Computed values

Within PBEsol on HSE06 geometries, the zirconium-yttrium pair (ZrHf–YHf) in monoclinic HfO2 (charge +1, spin 1, about C1 symmetry, nucleus: Hf with 7 O at 2.08 to 2.15 Å, 2.15 Å from the atom with the most spin) (remark: the isotropic part lacks core polarization) is found to have an A_iso(¹⁷⁷Hf) of -15.1 MHz and an axial part (A∥ − A_iso)/2 of the ¹⁷⁷Hf hyperfine tensor of -0.11 MHz.